[HSE] baddeleyite-type hafnia, substitutional barium impurity at the hafnium site (Ba_Hf), charge -1, spin 1/2, about C1 symmetry, nucleus: O with 2 Hf at 2.00 to 2.06 Å, 1 O at 2.04 Å and 1 Ba at 2.45 Å, 2.04 Å from the atom with the most spin (remark: this charge is never the stable one): integrated p spin density inside the atomic PAW sphere = 0.380 electrons
[HSE] HfSiO4 (space group I41/amd), Al on Si's site next to interstitial H, charge -1, spin 1/2, about C1 symmetry, nucleus: O with 1 Al at 1.75 Å, 1 H at 1.90 Å and 2 Hf at 2.04 to 2.20 Å, 1.9 Å from the atom with the most spin (remark: this charge is never the stable one): integrated p spin density inside the atomic PAW sphere = 0.098 electrons
[HSE] m-zirconium dioxide, complex formed by a substitutional lanthanum impurity at the zirconium site and a substitutional silicon impurity at the zirconium site (La_Zr–Si_Zr), charge 0, spin 1/2, about C1 symmetry, nucleus: O with 3 Zr at 2.03 to 2.14 Å, 2.66 Å from the atom with the most spin (remark: a lower, rearranged state exists): integrated p spin density inside the atomic PAW sphere = 0.032 electrons
[HSE] α-aluminum oxide, complex formed by a substitutional carbon impurity at the oxygen site and a substitutional zinc impurity at the aluminum site (C_O–Zn_Al), charge +2, spin 1/2, about C1 symmetry, nucleus: O with 1 C at 1.42 Å and 3 Al at 1.90 to 2.16 Å, 1.42 Å from the atom with the most spin: integrated p spin density inside the atomic PAW sphere = 0.050 electrons
[HSE] wurtzite GaN (space group P63mc), Li on Ga's site next to Mg on Ga's site, charge -1, spin 1, about Cs symmetry, nucleus: N with 2 Ga at 1.92 Å, 1 Mg at 2.04 Å and 1 Li at 2.19 Å, with the most spin: integrated p spin density inside the atomic PAW sphere = 0.527 electrons
[HSE] HZO (space group Pc, monoclinic), substitutional platinum impurity at the hafnium site (Pt_Hf), polar orthorhombic phase, Hf and Zr in alternate (001) planes, charge -3, spin 1/2, about C1 symmetry, nucleus: O with 2 Zr at 2.08 to 2.13 Å and 1 Hf at 2.14 Å, 2.71 Å from the atom with the most spin (remark: this charge is never the stable one): integrated p spin density inside the atomic PAW sphere = 0.004 electrons
[HSE] beta-Ga2O3 (space group C2/m), Ti on Ga's site next to a vacancy of Ga, charge +1, spin 1/2, on the Ga site with 4 O at a mean 1.84 Å and the Ga site with 4 O at a mean 1.84 Å, about C2 symmetry, nucleus: O with 2 Ga at 1.98 to 1.99 Å, with the most spin, mean of 2 alike (remark: the ground state is unsure; may be spin-contaminated): integrated p spin density inside the atomic PAW sphere = 0.737 electrons
[HSE] aluminum nitride, complex formed by a substitutional germanium impurity at the aluminum site and a substitutional titanium impurity at the aluminum site (Ge_Al–Ti_Al), charge -1, spin 1/2, about Cs symmetry, nucleus: N with 3 Al at 1.80 to 2.00 Å and 1 Ti at 1.88 Å, 1.88 Å from the atom with the most spin: integrated p spin density inside the atomic PAW sphere = -0.016 electrons
[HSE] alpha-quartz silicon dioxide (space group P3₂21, trigonal), complex formed by a substitutional nitrogen impurity at the oxygen site and lithium in an interstitial position (N_O–Liᵢ), charge +1, spin 1/2, about C1 symmetry, nucleus: O with 2 Si at 1.59 to 1.62 Å, 2.71 Å from the atom with the most spin: integrated p spin density inside the atomic PAW sphere = 0.016 electrons